| compound | space group | case | functional | result |
|---|---|---|---|---|
| RbScSe4 | #125 | - | an independent-particle absorption spectrum (r²SCAN+rVV10, shifted to HSE06's gap) | electronic contribution to the relative permittivity at the independent-particle level 7.64; long-wavelength birefringence in the independent-particle approximation 0.684; zero-frequency IPA refractive index n(0) 2.76; spread of the absorption onset energy E_onset between polarisations 0.15 eV; theoretical absorption onset relative to the band gap 1.38 eV |
| Ba3B2S6 | #167 | - | r²SCAN+rVV10 with independent particles and HSE06's gap | electronic contribution to the relative permittivity at the independent-particle level 4.45; Abbe value 19.7; spread of the absorption onset energy E_onset between polarisations 0.07 eV; optical absorption coefficient α at 589 nm 0.00 per μm |
| K2P3 | #69 | - | r²SCAN+rVV10 with independent particles and HSE06's gap | electronic contribution to the relative permittivity at the independent-particle level 6.32; spread of the absorption onset energy E_onset between polarisations 0.44 eV; optical absorption coefficient α at 589 nm 9.88 per μm |
| MgIn2Te4 | #111 | - | r²SCAN with independent particles and rev-vdW-DF2's gap | electronic contribution to the relative permittivity at the independent-particle level 9.62; spread of the absorption onset energy E_onset between polarisations 0.13 eV |
| Hg2SnSe4 | #82 | - | r²SCAN+rVV10 with independent particles and HSE06's gap | electronic contribution to the relative permittivity at the independent-particle level 9.06; spread of the absorption onset energy E_onset between polarisations 0.14 eV; theoretical maximum solar cell efficiency for a film 500 nm thick 29.7 %; optical absorption coefficient α at 589 nm 7.89 per μm |
| Ca2MgGaN3 | #8 | gap: HSE06, wavelength: 589, thickness: 500 | r²SCAN with independent particles and HSE06's gap | electronic contribution to the relative permittivity at the independent-particle level 5.35 |
| ThTiCl8 | #5 | - | r²SCAN+rVV10 with independent particles and HSE06's gap | electronic contribution to the relative permittivity at the independent-particle level 3.64; Abbe value 17.0; spread of the absorption onset energy E_onset between polarisations 0.09 eV; theoretical maximum solar cell efficiency for a film 500 nm thick 0.8 %; optical absorption coefficient α at 589 nm 0.00 per μm |
| Nb2O5 | #92 | - | r²SCAN with independent particles and HSE06's gap | electronic contribution to the relative permittivity at the independent-particle level 4.67; Abbe value 22.6; spread of the absorption onset energy E_onset between polarisations 0.11 eV; optical absorption coefficient α at 589 nm 0.00 per μm |
| MgIn2SnP4 | #111 | - | r²SCAN+rVV10 with independent particles and r²SCAN+rVV10's gap | electronic contribution to the relative permittivity at the independent-particle level 9.45; spread of the absorption onset energy E_onset between polarisations 0.03 eV |
| Na4Sn4(C2O4)3F6 | #2 | - | r²SCAN with independent particles and HSE06's gap | electronic contribution to the relative permittivity at the independent-particle level 3.15; Abbe value 18.6; spread of the absorption onset energy E_onset between polarisations 0.50 eV; optical absorption coefficient α at 589 nm 0.00 per μm |
| Ca2ZnN2 | #139 | - | an independent-particle absorption spectrum (r²SCAN, shifted to HSE06's gap) | electronic contribution to the relative permittivity at the independent-particle level 5.63; long-wavelength birefringence in the independent-particle approximation 0.486; zero-frequency IPA refractive index n(0) 2.37; spread of the absorption onset energy E_onset between polarisations 0.04 eV; theoretical absorption onset relative to the band gap 0.96 eV |
| NbTeI | #160 | - | r²SCAN+rVV10 with independent particles and G0W0's gap | electronic contribution to the relative permittivity at the independent-particle level 13.15; spread of the absorption onset energy E_onset between polarisations 0.08 eV; theoretical maximum solar cell efficiency for a film 500 nm thick 17.1 % |
| BaSe2 | C2/c | - | an independent-particle absorption spectrum (r²SCAN+rVV10, shifted to HSE06's gap) | electronic contribution to the relative permittivity at the independent-particle level 6.30; long-wavelength birefringence in the independent-particle approximation 0.843; zero-frequency IPA refractive index n(0) 2.51; spread of the absorption onset energy E_onset between polarisations 0.21 eV; theoretical absorption onset relative to the band gap 0.33 eV |
| LiBeP | #129 | - | r²SCAN+rVV10 with independent particles and HSE06's gap | electronic contribution to the relative permittivity at the independent-particle level 7.89; spread of the absorption onset energy E_onset between polarisations 0.19 eV; optical absorption coefficient α at 589 nm 0.00 per μm |
| CaCd(SeCN)4 | P-1 | gap: HSE06, wavelength: 589, thickness: 500 | r²SCAN with independent particles and HSE06's gap | electronic contribution to the relative permittivity at the independent-particle level 3.73 |
| delafossite CuTaN2 | R-3m | - | an independent-particle absorption spectrum (r²SCAN, shifted to HSE06's gap) | electronic contribution to the relative permittivity at the independent-particle level 11.06; long-wavelength birefringence in the independent-particle approximation 0.254; zero-frequency IPA refractive index n(0) 3.33; spread of the absorption onset energy E_onset between polarisations 0.00 eV; theoretical absorption onset relative to the band gap 0.22 eV |
| K2Lu2HfO6 | C2/m | gap: HSE06, wavelength: 589, thickness: 500 | r²SCAN+rVV10 with independent particles and HSE06's gap | electronic contribution to the relative permittivity at the independent-particle level 3.24 |
| Y3HgInBr12 | #5 | - | r²SCAN+rVV10 with independent particles and HSE06's gap | electronic contribution to the relative permittivity at the independent-particle level 3.81; theoretical maximum solar cell efficiency for a film 500 nm thick 9.6 % |
| TaI2Cl2 | Immm | - | r²SCAN with independent particles and optB86b-vdW's gap | electronic contribution to the relative permittivity at the independent-particle level 6.79; spread of the absorption onset energy E_onset between polarisations 0.17 eV |
| RbLi2Sb | #59 | gap: own, wavelength: 589, thickness: 500 | r²SCAN with independent particles and r²SCAN's gap | electronic contribution to the relative permittivity at the independent-particle level 6.23 |
| HfZrO2Se2 | #146 | - | r²SCAN with independent particles and HSE06's gap | electronic contribution to the relative permittivity at the independent-particle level 7.41; Abbe value 13.9; spread of the absorption onset energy E_onset between polarisations 0.00 eV; theoretical maximum solar cell efficiency for a film 500 nm thick 1.2 %; optical absorption coefficient α at 589 nm 0.00 per μm |
| Hg3Sb2O2F8 | P-1 | - | r²SCAN+rVV10 with independent particles and HSE06's gap | electronic contribution to the relative permittivity at the independent-particle level 4.74; spread of the absorption onset energy E_onset between polarisations 1.63 eV; theoretical maximum solar cell efficiency for a film 500 nm thick 25.8 %; optical absorption coefficient α at 589 nm 21.10 per μm |
| Na2CdTe2 | #72 | - | an independent-particle absorption spectrum (r²SCAN+rVV10, shifted to HSE06's gap) | electronic contribution to the relative permittivity at the independent-particle level 5.94; spread of the absorption onset energy E_onset between polarisations 0.26 eV; theoretical absorption onset relative to the band gap 0.10 eV |
| KAuSnS4 | #2 | - | r²SCAN+rVV10 with independent particles and HSE06's gap | electronic contribution to the relative permittivity at the independent-particle level 5.11; spread of the absorption onset energy E_onset between polarisations 0.80 eV; theoretical maximum solar cell efficiency for a film 500 nm thick 9.2 %; optical absorption coefficient α at 589 nm 0.00 per μm |